Within hybrid DFT (HSE06), Au2InSn (R3m) is found to have a computed bandgap energy of 0.00 eV.
In3Al2P2As3 (R3m) (+1% equibiaxial strain in (0001), other strain components zero) was studied in B3LYP, where its computed bandgap energy equals 1.12 eV.
Within hybrid DFT (HSE06), MnCrB2 (Amm2) is found to have a computed bandgap energy of 0.00 eV.
Within DFT (LDA), Zn2Si (P-3m1) is found to have a computed bandgap energy of 0.00 eV.
Ca3BeN2O (P4/mmm) (at the lattice parameters of Sr3BeN2O) was studied in DFT (r2SCAN), where its computed bandgap energy equals 1.22 eV.
ZnGeO3 (R-3c) was studied in DFT (LDA), where its computed bandgap energy equals 1.38 eV.
AuGaSe2 (P42/m) was studied in DFT (LDA) (remark: doubtful: it relaxed to a cell whose proportions differ from the given one's by over 8%), where its computed bandgap energy equals 1.56 eV.
Nb4V2Mo3 (P-3m1) was studied in TPSS, where its computed bandgap energy equals 0.00 eV.